Simulation summary

Compound, System, Theory, Remark, Lowest-energy charge state with the Fermi level at the GaAs valence band edge [e], Most stable defect charge when the Fermi energy is at the bottom of the GaAs conduction band [e]
Ga vacancy near the Al₂O₃/Ga-terminated GaAs(001) interface, "0.8 Å deep in GaAs, measured from interface 1 (upper cation-terminated (001) face of GaAs against Al₂O₃), 2 As + 2 O neighbours", HSE, one site in one model; shallow levels aren't counted; includes a wider rearrangement of the stack, 1, -2